Compound, Symmetry, System, Theory, Remark, Density of states within about 0.4 eV of the Fermi level [states/eV per atom]
ZrW5N6, P-31m, "+1% uniaxial strain along [1-100], other dimensions held", PW91, -, 0.440
SrPbTa2O6, Fm-3m, -, r2SCAN meta-GGA, -, 0.312
CSi5, P-6m2, +1% biaxial strain in the (0001) plane, DFT-LDA, -, 0.125
Nb5C6, P63/mcm, -, GGA-PBEsol, -, 0.343
RuW2NbO8, Cmmm, at 12 GPa, GGA-PBEsol, doubtful, 0.297
Zn6B2C3O3, Pmm2, -, r2SCAN meta-GGA, -, 0.163
Hf3ReS8, P-6m2, -, optB88-vdW, doubtful, 0.280
WSn3S8, R-3m, -1.6% biaxial strain in the (0001) plane, GGA-PBE, -, 0.392
LuSbAs, C2, -, rSCAN, -, 0.242
TaSn4S10, P-3m1, +0.8% uniaxial strain along [1-100], DFT-LDA, -, 0.175
Pd8GeSi7, Pm, -, GGA-PBEsol, -, 0.278
CuZnW2O8, P2, -, GGA-PBE, doubtful, 0.335